monoclinic O<sub>2</sub>Zr (space group P2<sub>1</sub>/c), nickel substituting for zirconium, charge +1, spin 1/2, about C1 symmetry, nucleus: Zr with 7 O at 2.04 to 2.26 Å, 4.23 Å from the atom with the most spin by r2SCAN on HSE06 geometries (remark: hardly checked against measurements for such a metal; a lower, rearranged state exists; the isotropic part is numerically unsure by about 3 MHz; the isotropic part lacks core polarization; in a test radical the isotropic part was over 25% off the all-electron value) => ⁹¹Zr isotropic hyperfine coupling constant -0.45 MHz